* wurtzite GaN in P63mc, Fe on Ga's site next to Li on Ga's site, charge 0, spin 5/2, about C1 symmetry, nucleus: Li with 4 N at 1.93 to 2.30 Å, part of the defect, 3.17 Å from the atom with the most spin: DFT-HSE06 (remark: the ground state is unsure; may be spin-contaminated) isotropic HFCC of ⁷Li -0.48 MHz, ⁷Li dipolar hyperfine coupling T (A∥ = a_iso + 2T) -0.74 MHz, spin density integrated over the atom's Voronoi cell 0.014 electrons, local p-channel spin population (PAW-sphere projection) 0.001 electrons
* magnesium monoxide in Fm3̄m, Re on the Mg site (ReMg), -1 charge state, 1 × 10²⁰ defects per cm³, excluding phonon scattering by free carriers: r²SCAN + T-matrix and Boltzmann transport (remark: this method missed its lab check on dopants that give free carriers) average defect scattering rate of 2 THz phonons from mass contrast alone 9.9 ns⁻¹, average defect scattering rate of 3 THz phonons from mass contrast alone 420 ns⁻¹, average defect scattering rate of 4 THz phonons from mass contrast alone 200 ns⁻¹, average defect scattering rate of 6 THz phonons from mass contrast alone 47 ns⁻¹, average defect scattering rate of 8 THz phonons from mass contrast alone 27 ns⁻¹, average defect scattering rate of 12 THz phonons from mass contrast alone 22 ns⁻¹
* clean Mo(110) surface, band of the C-H stretch of CH3 bonded to Ga and Mo (the lower in wavenumber of 2 such; one mode per cell) at the reacting site after the step GaMe3 → GaMe2* + Me*, computational cell 1.1 nm² in area: rev-vdW-DF2 (remark: such values missed their lab check in r2SCAN+rVV10; the product may have lower forms) harmonic vibrational wavenumber ν̃ 2755 cm^-1
* cubic yttrium sesquioxide, Sb on the Y site (SbY), charge -3, spin 1/2, on the Y site with 6 O at a mean 2.28 Å, about C2 symmetry, nucleus: O with 3 Y at 2.20 to 2.23 Å, 3.26 Å from the atom with the most spin, mean of 2 alike: r²SCAN on HSE06 geometries (remark: this charge is never the stable one) quadrupolar coupling constant χ of oxygen-17 -0.79 MHz, spin density integrated over the atom's Voronoi cell 0.029 electrons